Computed values

When PtSnZrSe$_3$Te$_3$ [Cm, No. 8] ((100) biaxial strain, ε = +2.4%) is calculated with r2SCAN+D3(BJ), the mean atomic volume is 27.3 A^3/atom. We ran MGGAC on Ga4SeS3 [Cm] and found that its orientationally averaged effective hole mass (harmonic average) is 0.479 m_e. We ran SevenNet-l3i5 (machine-learned potential) on triclinic Cu2CdPbSeS3 [P1, no. 1] and found that its lowest zone-center optical phonon frequency (negative if imaginary) is 52.47 cm^-1. We ran HSE on 10H-ZnS [P63mc] (+2.25% shear strain between [11-20] and [1-100]) and found that its calculated E$_{gap}$ is 3.36 eV. In experiments on unstrained ZnS (zincblende, F-43m), the band gap is 3.66 eV (300 K, direct). We ran r²SCAN on ZrW$_4$TaN$_6$ [P$\bar{6}$m2, No. 187] (keeping the TaW$_4$MoN$_6$ lattice) and found that its average nearest-neighbor distance is 2.172 Å and its mean bond length between the Zr site and its 6 nearest neighbours is 2.337 Å. We ran GGA-PBEsol on Al$_2$In$_3$P$_3$Sb$_2$ [Imm2, No. 44] and found that its average electron effective mass is 0.07 m_e. We ran LDA on Ga$_4$Sc$_5$ [C2/m, No. 12] and found that its average DOS within approximately ±0.2 eV of the Fermi level is 0.716 states/eV per atom. When AuRhZr [I4mm, No. 107] is calculated with revTPSS (remark: doubtful: it includes the strain energy of another functional's geometry), the formation energy per atom is -0.65 eV/atom. We ran HSE06+D3(BJ) on SnPt2STe4Se [Cm] (+1.5% shear strain between [001] and [010]) and found that its average DOS within approximately ±0.2 eV of the Fermi level is 0.097 states/eV per atom. When Zn$_5$MgSe$_2$Te$_4$ [P3m1, No. 156] ((0001) biaxial strain, ε = -2.4%) is calculated with PET-OMat-S (machine-learned potential), the strain energy per atom is 9.355 meV per atom and the average of the two in-plane principal stresses (tension taken as positive) is -2.294 GPa. We ran GGA-PBEsol on zinc-blende MgSe ((001) biaxial strain, ε = -1.5%) and found that its E$_{onset}$ (α = 10 μm⁻¹) is 3.843 eV, its reflectance (589 nm) is 17.62 %, its index of refraction at 589 nm is 2.447, its optical extinction coefficient at a wavelength of 589 nm is 0.000, its index of refraction at 193 nm is 2.405 and its optical extinction coefficient at a wavelength of 193 nm is 1.500. In the lab, unstrained MgSe (rock salt, Fm-3m) shows a refractive index of 2.44 (at 589 nm). We ran MACE-MPA-0 (machine-learned potential) on Au$_3$Co [I4/mmm, No. 139] (remark: not the ground state) and found that its shear modulus (VRH average) is 30.92 GPa, its polycrystalline Young's modulus (Hill) is 86.62 GPa, its elastic constant C$_{11}$ is 163.8 GPa, its elastic constant C$_{12}$ is 135.0 GPa, its elastic constant C$_{13}$ is 131.9 GPa and its elastic constant C$_{33}$ is 183.2 GPa. We ran r²SCAN on ZrSc$_4$Se [C2/c, No. 15] and found that its crystallographic density D$_x$ is 3.990 g/cm3, its average nearest-neighbor distance is 2.718 Å, its unit-cell edge length a is 15.86 Å, its cell length b is 5.972 Å, its cell parameter along the c axis is 6.367 Å and its interaxial angle β in the conventional cell is 104.9 deg. We ran GAM on TaRu4Ge3 [I4/mmm] and found that its calculated E$_{gap}$ is 0.00 eV. We ran MACE-MPA-0+D3(BJ) (machine-learned potential) on Ir$_5$Ta$_4$As$_5$ [I$\bar{4}$, No. 82] and found that its formation energy per atom is -0.19 eV/atom. We ran MS0 on Sn$_2$TaS$_3$Te$_2$Se [Cm, No. 8] and found that its calculated E$_{gap}$ is 0.00 eV. We ran r²SCAN on MgZn3W4Se16 [C2] and found that its mean atomic volume is 25.1 A^3/atom. When Al$_3$Co$_4$Ge [Pmmm, No. 47] (-1% uniaxial deformation along [001]) is calculated with PET-OMat-S (machine-learned potential), the strain energy per atom is 0.526 meV per atom and the uniaxial stress (tension positive) is -1.418 GPa. We ran LAK on HgPb$_4$S$_5$ [I4, No. 79] and found that its mean atomic volume is 27.6 A^3/atom. When Ti4Mg3 [I4/mmm] is calculated with EAM (force field), the mean atomic volume is 19.8 A^3/atom. When La2AlLuO6 [Pm] is calculated with GGA-PBEsol, the mean atomic volume is 16.3 A^3/atom. When InPt$_2$Ca$_2$ [C2/c, No. 15] ((100) biaxial strain, ε = +1%) is calculated with HSE, the mean atomic volume is 23.1 A^3/atom. We ran HSE on Ru$_4$ReV$_5$ [P4/mmm, No. 123] and found that its mean atomic volume is 13.2 A^3/atom. When CoLu [R$\bar{3}$m, No. 166] is calculated with LDA (remark: doubtful: it includes the strain energy of another functional's geometry), the structural energy difference relative to the Cmcm form is 491.7 meV per atom. We ran GGA-PBEsol on pyrochlore Bi2Sn2O7 [Fd-3m] (+1% uniaxial strain along [110]) and found that its calculated E$_{gap}$ is 2.62 eV. Experimentally, unstrained Bi2Sn2O7 (phase not stated) has an optical gap of 2.75 eV (Tauc plot, hydrothermal powder, UV-vis diffuse reflectance). When PdCoNi2Ge2 [P-6m2] is calculated with GGA-PBEsol, the average DOS within approximately ±0.2 eV of the Fermi level is 0.731 states/eV per atom. We ran GGA-PBEsol on CuAuO [P2$_1$/m, No. 11] ((100) biaxial strain, ε = +0.5%) and found that its mean atomic volume is 14.8 A^3/atom. We ran OFR2 on Cu$_5$Ta [P4/mmm, No. 123] and found that its calculated E$_{gap}$ is 0.00 eV. We ran HSE on Ba4PtP [P2/m] and found that its average DOS within approximately ±0.2 eV of the Fermi level is 0.464 states/eV per atom. When C4H6S4 [P21/c] is calculated with HSE06+D3(BJ), the calculated lowest direct band-gap energy E$_{dir}$ is 1.953 eV. When orthorhombic HgO ((010) biaxial strain, ε = -0.8%) is calculated with r2SCAN+D3(BJ), the strain energy per atom is 0.982 meV per atom and the average of the two in-plane principal stresses (tension taken as positive) is -1.078 GPa. We ran HSE on Sn$_3$Zn$_2$Pb$_3$S$_8$ [Cm, No. 8] (remark: doubtful: the gap is so narrow that the bands may be crossed or inverted) and found that its calculated lowest direct band-gap energy E$_{dir}$ is 0.477 eV.